K₂In₂SnO₆ [#12] was studied in r²SCAN's bands fitted to HSE06's (with spin-orbit coupling), where its band gap of the bands used, in HSE06 with spin-orbit coupling equals 3.86 eV.